Calculated properties

tetragonal MgEr2Ge2 (P4/mbm), electrons in the conduction band; r²SCAN + spin-orbit coupling (remark: The undoped crystal's own electrons and holes change the coefficient by 10 μV/K or more up to 10²¹ per cm³ at 300 K, up to 10²¹ at 600 K and up to 10²¹ at 900 K, and the second set's often at heavier doping and lower temperature too. Those values, of which some even have their sign reversed, hang on the overlap, and on giving electrons and holes the same relaxation time. r2SCAN can close a real gap. In the DFT code and without spin-orbit coupling, HSE06 gives these bands no gap); Seebeck coefficient at 900 K and a carrier concentration of 1e+18 cm⁻³ 6 μV K⁻¹; Seebeck coefficient at 900 K and a carrier concentration of 1e+19 cm⁻³ 6 μV K⁻¹; Seebeck coefficient at 900 K and a carrier concentration of 1e+20 cm⁻³ 6 μV K⁻¹; Seebeck coefficient at 900 K and a carrier concentration of 1e+21 cm⁻³ 6 μV K⁻¹
2H-AgInO2 (P63/mmc), holes; r²SCAN + spin-orbit coupling (remark: The undoped crystal's own electrons and holes change the coefficient by 10 μV/K or more up to 10¹⁸ per cm³ at 600 K and up to 10¹⁹ at 900 K, and the second set's often at heavier doping and lower temperature too. Those values, of which some even have their sign reversed, hang on the gap, and on giving electrons and holes the same relaxation time. r2SCAN usually makes a gap too narrow. HSE06 gives these bands a gap of 1.64 eV); Seebeck coefficient at 900 K and a carrier concentration of 1e+18 cm⁻³ -169 μV K⁻¹; Seebeck coefficient at 900 K and a carrier concentration of 1e+19 cm⁻³ 405 μV K⁻¹; Seebeck coefficient at 900 K and a carrier concentration of 1e+20 cm⁻³ 450 μV K⁻¹; Seebeck coefficient at 900 K and a carrier concentration of 1e+21 cm⁻³ 252 μV K⁻¹
hexagonal barium aluminum borate difluoride (BaAl(BO3)F2) (P-62c), positive charge carriers (holes); r²SCAN + spin-orbit coupling (remark: The holes are so heavy that they may hop rather than move in bands, which the calculation assumes); Seebeck coefficient at 900 K and a carrier concentration of 1e+18 cm⁻³ 870 μV K⁻¹; Seebeck coefficient at 900 K and a carrier concentration of 1e+19 cm⁻³ 672 μV K⁻¹; Seebeck coefficient at 900 K and a carrier concentration of 1e+20 cm⁻³ 473 μV K⁻¹; Seebeck coefficient at 900 K and a carrier concentration of 1e+21 cm⁻³ 274 μV K⁻¹
tetragonal PtCs2H4 (P4_2/mnm), electrons in the conduction band; r²SCAN + spin-orbit coupling; Seebeck coefficient at 900 K and a carrier concentration of 1e+18 cm⁻³ -798 μV K⁻¹; Seebeck coefficient at 900 K and a carrier concentration of 1e+19 cm⁻³ -600 μV K⁻¹; Seebeck coefficient at 900 K and a carrier concentration of 1e+20 cm⁻³ -402 μV K⁻¹; Seebeck coefficient at 900 K and a carrier concentration of 1e+21 cm⁻³ -205 μV K⁻¹
tetragonal Bi2ErO4I (P4/mmm), positive charge carriers (holes); DFT-HSE06; Seebeck coefficient at 900 K and a carrier concentration of 1e+18 cm⁻³ 717 μV K⁻¹; Seebeck coefficient at 900 K and a carrier concentration of 1e+19 cm⁻³ 519 μV K⁻¹; Seebeck coefficient at 900 K and a carrier concentration of 1e+20 cm⁻³ 322 μV K⁻¹; Seebeck coefficient at 900 K and a carrier concentration of 1e+21 cm⁻³ 143 μV K⁻¹
cubic ScBiBa2O6 (Fm-3m), electrons in the conduction band; HSE06 + spin-orbit coupling; Seebeck coefficient at 900 K and a carrier concentration of 1e+18 cm⁻³ -672 μV K⁻¹; Seebeck coefficient at 900 K and a carrier concentration of 1e+19 cm⁻³ -474 μV K⁻¹; Seebeck coefficient at 900 K and a carrier concentration of 1e+20 cm⁻³ -280 μV K⁻¹; Seebeck coefficient at 900 K and a carrier concentration of 1e+21 cm⁻³ -110 μV K⁻¹
orthorhombic Sc4O4Se3 (Amm2), positive charge carriers (holes); r²SCAN + spin-orbit coupling (remark: The undoped crystal's own electrons and holes change the coefficient by 10 μV/K or more up to 10¹⁸ per cm³ at 900 K, and the second set's often at heavier doping and lower temperature too. Those values hang on the gap, and on giving electrons and holes the same relaxation time. r2SCAN usually makes a gap too narrow. HSE06 gives these bands a gap of 1.39 eV); Seebeck coefficient at 900 K and a carrier concentration of 1e+18 cm⁻³ 391 μV K⁻¹; Seebeck coefficient at 900 K and a carrier concentration of 1e+19 cm⁻³ 484 μV K⁻¹; Seebeck coefficient at 900 K and a carrier concentration of 1e+20 cm⁻³ 292 μV K⁻¹; Seebeck coefficient at 900 K and a carrier concentration of 1e+21 cm⁻³ 110 μV K⁻¹
calcia (CaO), positive charge carriers (holes); HSE06 + spin-orbit coupling; Seebeck coefficient at 900 K and a carrier concentration of 1e+18 cm⁻³ 811 μV K⁻¹; Seebeck coefficient at 900 K and a carrier concentration of 1e+19 cm⁻³ 613 μV K⁻¹; Seebeck coefficient at 900 K and a carrier concentration of 1e+20 cm⁻³ 416 μV K⁻¹; Seebeck coefficient at 900 K and a carrier concentration of 1e+21 cm⁻³ 230 μV K⁻¹
rhombohedral Mg2Bi3Sb3O14 (R-3m), electrons in the conduction band; HSE06 + spin-orbit coupling; Seebeck coefficient at 900 K and a carrier concentration of 1e+18 cm⁻³ -675 μV K⁻¹; Seebeck coefficient at 900 K and a carrier concentration of 1e+19 cm⁻³ -477 μV K⁻¹; Seebeck coefficient at 900 K and a carrier concentration of 1e+20 cm⁻³ -286 μV K⁻¹; Seebeck coefficient at 900 K and a carrier concentration of 1e+21 cm⁻³ -122 μV K⁻¹
ZnC2O4N4H6 (Pc), holes; HSE06 + spin-orbit coupling; Seebeck coefficient at 900 K and a carrier concentration of 1e+18 cm⁻³ 800 μV K⁻¹; Seebeck coefficient at 900 K and a carrier concentration of 1e+19 cm⁻³ 602 μV K⁻¹; Seebeck coefficient at 900 K and a carrier concentration of 1e+20 cm⁻³ 404 μV K⁻¹; Seebeck coefficient at 900 K and a carrier concentration of 1e+21 cm⁻³ 207 μV K⁻¹
PbFCl-type barium hydride chloride, positive charge carriers (holes); r²SCAN + spin-orbit coupling; Seebeck coefficient at 900 K and a carrier concentration of 1e+18 cm⁻³ 796 μV K⁻¹; Seebeck coefficient at 900 K and a carrier concentration of 1e+19 cm⁻³ 598 μV K⁻¹; Seebeck coefficient at 900 K and a carrier concentration of 1e+20 cm⁻³ 400 μV K⁻¹; Seebeck coefficient at 900 K and a carrier concentration of 1e+21 cm⁻³ 206 μV K⁻¹
AgAlP2Se6 (C2), electrons; r²SCAN + spin-orbit coupling; Seebeck coefficient at 900 K and a carrier concentration of 1e+18 cm⁻³ -580 μV K⁻¹; Seebeck coefficient at 900 K and a carrier concentration of 1e+19 cm⁻³ -386 μV K⁻¹; Seebeck coefficient at 900 K and a carrier concentration of 1e+20 cm⁻³ -227 μV K⁻¹; Seebeck coefficient at 900 K and a carrier concentration of 1e+21 cm⁻³ -126 μV K⁻¹
orthorhombic Zr2CaSrO6 (Cmmm), positive charge carriers (holes); HSE06 + spin-orbit coupling; Seebeck coefficient at 900 K and a carrier concentration of 1e+18 cm⁻³ 827 μV K⁻¹; Seebeck coefficient at 900 K and a carrier concentration of 1e+19 cm⁻³ 629 μV K⁻¹; Seebeck coefficient at 900 K and a carrier concentration of 1e+20 cm⁻³ 432 μV K⁻¹; Seebeck coefficient at 900 K and a carrier concentration of 1e+21 cm⁻³ 248 μV K⁻¹
monoclinic indium antimonate (InSbO4) (P2_1/c), electrons in the conduction band; HSE06 + spin-orbit coupling; Seebeck coefficient at 900 K and a carrier concentration of 1e+18 cm⁻³ -458 μV K⁻¹; Seebeck coefficient at 900 K and a carrier concentration of 1e+19 cm⁻³ -264 μV K⁻¹; Seebeck coefficient at 900 K and a carrier concentration of 1e+20 cm⁻³ -101 μV K⁻¹
tetragonal Al5AgTe8 (P-42m), positive charge carriers (holes); HSE06 + spin-orbit coupling; Seebeck coefficient at 900 K and a carrier concentration of 1e+18 cm⁻³ 726 μV K⁻¹; Seebeck coefficient at 900 K and a carrier concentration of 1e+19 cm⁻³ 528 μV K⁻¹; Seebeck coefficient at 900 K and a carrier concentration of 1e+20 cm⁻³ 330 μV K⁻¹; Seebeck coefficient at 900 K and a carrier concentration of 1e+21 cm⁻³ 132 μV K⁻¹
Zn3TeSe2 (Cc), electrons; r²SCAN + spin-orbit coupling; Seebeck coefficient at 900 K and a carrier concentration of 1e+18 cm⁻³ -375 μV K⁻¹; Seebeck coefficient at 900 K and a carrier concentration of 1e+19 cm⁻³ -190 μV K⁻¹; Seebeck coefficient at 900 K and a carrier concentration of 1e+20 cm⁻³ -69 μV K⁻¹
half-Heusler TiRhSb (F-43m), electrons; r²SCAN + spin-orbit coupling (remark: The undoped crystal's own electrons and holes change the coefficient by 10 μV/K or more up to 10¹⁹ per cm³ at 900 K, and the second set's often at heavier doping and lower temperature too. Those values hang on the gap, and on giving electrons and holes the same relaxation time); Seebeck coefficient at 900 K and a carrier concentration of 1e+18 cm⁻³ -146 μV K⁻¹; Seebeck coefficient at 900 K and a carrier concentration of 1e+19 cm⁻³ -530 μV K⁻¹; Seebeck coefficient at 900 K and a carrier concentration of 1e+20 cm⁻³ -375 μV K⁻¹; Seebeck coefficient at 900 K and a carrier concentration of 1e+21 cm⁻³ -211 μV K⁻¹
monoclinic Mg(NO3)2·2H2O (P2_1/c), positive charge carriers (holes); r²SCAN + spin-orbit coupling (remark: The holes are so heavy that they may hop rather than move in bands, which the calculation assumes); Seebeck coefficient at 900 K and a carrier concentration of 1e+18 cm⁻³ 870 μV K⁻¹; Seebeck coefficient at 900 K and a carrier concentration of 1e+19 cm⁻³ 671 μV K⁻¹; Seebeck coefficient at 900 K and a carrier concentration of 1e+20 cm⁻³ 473 μV K⁻¹; Seebeck coefficient at 900 K and a carrier concentration of 1e+21 cm⁻³ 273 μV K⁻¹
rhombohedral In4CuSbS8 (R3m), electrons in the conduction band; HSE06 + spin-orbit coupling; Seebeck coefficient at 900 K and a carrier concentration of 1e+18 cm⁻³ -133 μV K⁻¹; Seebeck coefficient at 900 K and a carrier concentration of 1e+19 cm⁻³ -162 μV K⁻¹; Seebeck coefficient at 900 K and a carrier concentration of 1e+20 cm⁻³ -84 μV K⁻¹
tetragonal ordered CdTe0.5S0.5 (I-42d), positive charge carriers (holes); HSE06 + spin-orbit coupling; Seebeck coefficient at 900 K and a carrier concentration of 1e+18 cm⁻³ 665 μV K⁻¹; Seebeck coefficient at 900 K and a carrier concentration of 1e+19 cm⁻³ 467 μV K⁻¹; Seebeck coefficient at 900 K and a carrier concentration of 1e+20 cm⁻³ 279 μV K⁻¹; Seebeck coefficient at 900 K and a carrier concentration of 1e+21 cm⁻³ 122 μV K⁻¹
orthorhombic Bi6Ca4O13 (Amm2), positive charge carriers (holes); r²SCAN + spin-orbit coupling; Seebeck coefficient at 900 K and a carrier concentration of 1e+18 cm⁻³ 759 μV K⁻¹; Seebeck coefficient at 900 K and a carrier concentration of 1e+19 cm⁻³ 561 μV K⁻¹; Seebeck coefficient at 900 K and a carrier concentration of 1e+20 cm⁻³ 364 μV K⁻¹; Seebeck coefficient at 900 K and a carrier concentration of 1e+21 cm⁻³ 178 μV K⁻¹
cubic BeZn3Te4 (P-43m), electrons in the conduction band; r²SCAN + spin-orbit coupling; Seebeck coefficient at 900 K and a carrier concentration of 1e+18 cm⁻³ -671 μV K⁻¹; Seebeck coefficient at 900 K and a carrier concentration of 1e+19 cm⁻³ -473 μV K⁻¹; Seebeck coefficient at 900 K and a carrier concentration of 1e+20 cm⁻³ -284 μV K⁻¹; Seebeck coefficient at 900 K and a carrier concentration of 1e+21 cm⁻³ -134 μV K⁻¹
hexagonal titanium disulphide (TiS2) (P6_3mc), electrons in the conduction band; r²SCAN + spin-orbit coupling (remark: The undoped crystal's own electrons and holes change the coefficient by 10 μV/K or more up to 10¹⁹ per cm³ at 300 K, up to 10²⁰ at 600 K and up to 10²¹ at 900 K, and the second set's often at heavier doping and lower temperature too. Those values, of which some even have their sign reversed, hang on the gap, and on giving electrons and holes the same relaxation time. r2SCAN usually makes a gap too narrow. HSE06 gives these bands a gap of 0.68 eV); Seebeck coefficient at 900 K and a carrier concentration of 1e+18 cm⁻³ 58 μV K⁻¹; Seebeck coefficient at 900 K and a carrier concentration of 1e+19 cm⁻³ 47 μV K⁻¹; Seebeck coefficient at 900 K and a carrier concentration of 1e+20 cm⁻³ -75 μV K⁻¹; Seebeck coefficient at 900 K and a carrier concentration of 1e+21 cm⁻³ -194 μV K⁻¹
SrBr2 (Pnma), electrons; r²SCAN + spin-orbit coupling; Seebeck coefficient at 900 K and a carrier concentration of 1e+18 cm⁻³ -568 μV K⁻¹; Seebeck coefficient at 900 K and a carrier concentration of 1e+19 cm⁻³ -374 μV K⁻¹; Seebeck coefficient at 900 K and a carrier concentration of 1e+20 cm⁻³ -215 μV K⁻¹; Seebeck coefficient at 900 K and a carrier concentration of 1e+21 cm⁻³ -130 μV K⁻¹